ScPd4Sb (scandium palladium antimonide) (C2/m, #12)
functional: DFT-r2SCAN
ρλ product along the least favorable axis: 19.5 ×10⁻¹⁶ Ω m²

Na2EuGe6O14 (C2, #5)
functional: DFT-r2SCAN
net magnetic moment μ: 0.3 μ_B/atom

MgPt3Ga3 intermetallic (R-3, #148)
functional: DFT-r2SCAN
⟨q_Bader⟩(Mg): 1.63 e
⟨q_Bader⟩(Pt): -1.17 e
⟨q_Bader⟩(Ga): 0.62 e

double perovskite La2CuRhO6
functional: DFT-HSE06
largest magnitude of the magnetisation integrated over one Cu-centred atomic sphere: 0.96 μB
largest magnitude of the magnetisation integrated over one Rh-centred atomic sphere: 0.20 μB
largest magnitude of the magnetisation integrated over one O-centred atomic sphere: 0.15 μB

Cs2Mg2Po3 (C2/m, #12)
functional: r2SCAN+rVV10
effective mass of holes in the b direction: 0.43 m_e
effective hole mass along a direction tilted 19° from the normal to the b–c plane: 4.4 m_e
hole mass 19° off the c-axis: 7.4 m_e

Ba2Fe6O11 (Pnnm)
functional: r2SCAN+U
largest sphere-integrated spin magnetisation: 3.99 μB
mean spin-splitting energy over the uppermost 1 eV of the occupied bands: 0.002 eV
avg. spin splitting (CBM to CBM + 1 eV): 0.001 eV
energy difference E_non-AM − E_AM between the most stable non-altermagnetic and altermagnetic orders: 15 meV per magnetic atom

Rb3AcTa2O8 (rubidium actinium tantalum oxide) (P-3m1, #164)
functional: DFT-r2SCAN
energy above the ground-state hull: 36 meV atom⁻¹
E_coh per atom: 6.03 eV atom⁻¹
mass per unit volume: 5.59 g/cm3
DFT+SOC formation energy: -2.856 eV atom⁻¹

Mg3HgSe4 (Pmn21)
functional: r2SCAN+rVV10
B_0: 51 GPa

CaMg2Al2 (I4/mmm)
functional: DFT-r2SCAN
plasma energy ħω_p: 5.13 eV
root mean square (RMS) electron velocity on the Fermi surface: 7.42 ×10⁵ m/s
figure of merit ρ_0λ: 14.7 ×10⁻¹⁶ Ω m²
ω_p,min: 3.79 eV
maximum plasma energy ħω_p: 5.68 eV
electrical resistivity times electron mean free path (ρ·λ) for transport along the best axis: 12.1 ×10⁻¹⁶ Ω m²

Zr3CoC (zirconium cobalt carbide) (Cmcm, #63)
functional: DFT-r2SCAN
average cobalt spin moment with its induced spin polarisation included: 0.75 μB

Na2AgPSe4 (I-4, #82)
functional: r2SCAN+rVV10 shifted to the HSE06 gap
RI (long-wavelength limit): 2.40
ion-clamped dielectric constant: 5.74
real refractive index (589 nm): 2.61
static electronic birefringence: 0.157
birefringence value (Δn) at λ = 589 nm: 0.213
direct absorption edge (α = 1 μm⁻¹): 2.08 eV

TmRe2 (P63/mmc)
functional: DFT-r2SCAN
average volume per atom: 18 Å3/atom